Computed values

adsorbate-free 2×1-reconstructed Si(001) surface in a 4-dimer simulation cell, neutral Sb atom on Si's site, lateral cell area of 1.18 nm²
functional: r2SCAN+rVV10
average bond length between a Sb atom in the sixth atomic layer and its host neighbors: 2.56 angstrom
mean length of the Sb atom's bonds to the host (in the ninth atomic layer): 2.55 Å